First-principles data

Calculations on Co replacing Ir at the coincidence interface of IrAl(110) with O-terminated α-quartz SiO2(0001) (one solute atom per 1.27 nm², with SiO2 strained 1.4% and -0.6% to fit a 10:6 surface-cell match at 0° rotation) with RPBE (remark: the same calculation in r2SCAN missed its lab check; an idealized interface, with no sites tried inside the SiO2; the partner has distorted; the conductor would break within itself first; the fracture surfaces are metastable; the bare oxygen-rich face may have a lower form) yield a change in ideal work of separation per segregant atom, Rice-Wang thermodynamic model, segregant on the IrAl fracture surface (negative if embrittling) of 0.24 eV.
Calculations on Bi at the coincidence interface of Mo(110) with bcc Ta(110) (one solute atom per 0.63 nm², matched at 9:8 surface cells, rotated by 19.5°, Ta strained by 1.1% and 1.1%) with GGA-PBEsol (remark: the same calculation in r2SCAN missed its lab check; an idealized interface, with no sites tried inside the Ta; an atom of the conductor has entered the other material) yield a Rice-Wang ΔW_sep per solute, solute retained on the cleaved Ta surface (< 0 embrittling) of -4.76 eV.
Calculations on Ta replacing Al at the coincidence interface of RuAl(110) with O-terminated α-quartz SiO2(0001) (one solute atom per 1.26 nm², with SiO2 strained 1.1% and -1% to fit a 10:6 surface-cell match at 0° rotation) with r²SCAN (remark: this method missed its lab check; an idealized interface, with no sites tried inside the SiO2; the partner has distorted; may not be fully relaxed; the host has moments that may be an artifact; the interface was relaxed in a higher electronic state; the conductor would break within itself first; the fracture surfaces are metastable; the bare oxygen-rich face may have a lower form) yield a change in ideal work of separation per segregant atom, Rice-Wang thermodynamic model, segregant on the RuAl fracture surface (negative if embrittling) of 0.07 eV and a change in Griffith work of interfacial separation due to the solute, per unit area, solute on the RuAl free surface after cleavage of 0.01 J/m².
Calculations on substitutional Mo on the Al site at the Al3Sc(111)/Ru(0001) coincidence interface (0.87 nm² of interface per solute atom, supercell with 3:13 surface cells, rotation angle 16.1°, in-plane strains in Ru of 2.7% and 2.7%) with RPBE (remark: the same calculation in r2SCAN missed its lab check; an idealized interface, with no sites tried inside the Ru; the conductor would break within itself first) yield a change in ideal work of separation per segregant atom, Rice-Wang thermodynamic model, segregant on the Al3Sc fracture surface (negative if embrittling) of 0.32 eV.
With RPBE, we obtain for Mg in place of Sc at the Σ11 (113)[1-10] symmetric tilt boundary of an L1_2 Al3Sc bicrystal (1.11 nm² per solute atom) (remark: not checked against measurements) a change in ideal work of separation per segregant atom, Rice-Wang thermodynamic model, segregant at its most favourable site on either fracture surface (negative if embrittling) of -0.50 eV.
Calculations on interstitial B at the coincidence interface of C54 TiSi2(001) with N-terminated wurtzite AlN(000-1) (one solute atom per 0.79 nm², matched at 4:9 surface cells, rotated by 0.1°, AlN strained by 2.5% and 1.9%, with a the shortest axis and c the longest) with GGA-PBEsol (remark: the same calculation in r2SCAN missed its lab check; an idealized interface, with no sites tried inside the AlN; the fracture surfaces are metastable; the conductor would break within itself first) yield a change in ideal work of separation per segregant atom, Rice-Wang thermodynamic model, segregant on the TiSi2 fracture surface (negative if embrittling) of 0.67 eV.
With r²SCAN, we obtain for Co at the coincidence interface of Ir(111) with bcc Ta(110) (one solute atom per 0.77 nm², matched at 6:5 surface cells, rotated by 19.5°, Ta strained by 0.8% and -1.3%) (remark: this method missed its lab check; an idealized interface, with no sites tried inside the Ta; the conductor would break within itself first) a Rice-Wang ΔW_sep per solute, solute retained on the cleaved Ir surface (< 0 embrittling) of -0.22 eV and a solute-induced change in work of separation, with the solute on the Ir side after fracture of -0.05 J/m².
Calculations on Pd segregant at the N-terminated Ru(0001)/TiN(111) coincidence interface (one solute atom per 1.01 nm², with TiN strained 0.3% and 0.3% to fit a 16:13 surface-cell match at 13.9° rotation) with r²SCAN (remark: this method missed its lab check; an idealized interface, with no sites tried inside the TiN) yield a Rice-Wang ΔW_sep per solute, solute retained on the cleaved Ru surface (< 0 embrittling) of -0.45 eV and a solute-induced change in work of separation, with the solute on the Ru side after fracture of -0.07 J/m².
With GGA-PBEsol, we obtain for Co segregant at the coincidence interface between Mo(110) and β-Si3N4(0001) (one solute atom per 1.05 nm², with Si3N4 strained 3.6% and 1.5% to fit a 15:2 surface-cell match at 19.5° rotation) (remark: the same calculation in r2SCAN missed its lab check; an idealized interface, with no sites tried inside the Si3N4; the fracture surfaces are metastable; the parted face has a broken bond, near which the guest sits; includes a transfer of charge that parted faces wouldn't have) a change in ideal work of separation per segregant atom, Rice-Wang thermodynamic model, segregant on the Si3N4 fracture surface (negative if embrittling) of 0.29 eV.
Calculations on Zn at the Σ7 (111) twist grain boundary in fcc Cu (one solute atom per 1.16 nm²) with GGA-PBEsol (remark: only its sign in r2SCAN was checked against measurements) yield a change in ideal work of separation per segregant atom, Rice-Wang thermodynamic model, segregant at its most favourable site on either fracture surface (negative if embrittling) of -0.19 eV.
Calculations on Mn at the coincidence interface of Rh(111) with N-terminated WC-type TaN(0001) (one solute atom per 1.00 nm², matched at 16:13 surface cells, rotated by 13.9°, TaN strained by 1.5% and 1.5%) with GGA-PBEsol (remark: the same calculation in r2SCAN missed its lab check; an idealized interface, with no sites tried inside the TaN; the fracture surfaces are metastable) yield a change in ideal work of separation per segregant atom, Rice-Wang thermodynamic model, segregant on the TaN fracture surface (negative if embrittling) of -0.02 eV.
Calculations on interstitial F at the coherent interface of C54 TiSi2(001) with O-terminated α-quartz SiO2(0001) (one solute atom per 0.59 nm², matched at 1:1 surface cells, rotated by 0.1°, SiO2 strained by -2.9% and -3.4%, with a the shortest axis and c the longest) with r²SCAN (remark: this method missed its lab check; an idealized interface, with no sites tried inside the SiO2; the fracture surfaces are metastable; the host has moments that may be an artifact; the conductor would break within itself first; the bare oxygen-rich face may have a lower form) yield a change in ideal work of separation per segregant atom, Rice-Wang thermodynamic model, segregant on the TiSi2 fracture surface (negative if embrittling) of -1.84 eV and a change in Griffith work of interfacial separation due to the solute, per unit area, solute on the TiSi2 free surface after cleavage of -0.50 J/m².